{"compound": "B1 ytterbium telluride", "system": "(001) surface, d_slab = 15.6 Å", "method": "r²SCAN+D4", "remark": "4f levels left out", "ionisation energy [eV]": 4.93}